First-principles data

[DFT (r2SCAN)] Ba2PdO4 [Cmmm] (remark: without LO-TO splitting): highest phonon wavenumber at q = 0 (without LO–TO splitting) = 491 cm^-1